Calculated properties

r2SCAN predicts that K2Hg5Se6 (P-4m2) has a volume of 32.6 Å³ per atom. r²SCAN, for the best-conducting or the mean polarisation predicts that Mg3Pt3Ge2Bi (I-4m2) has an energy of the lowest plasmon for the best-conducting or the mean polarisation of 15.58 eV. r2SCAN predicts that Li2Ge2NbB3O12 (I-4) has a theoretical band gap of 4.43 eV. HSE06 gives Ba2LuNbO6 (Fm-3m) a magnetic moment of 0.00 μB per atom.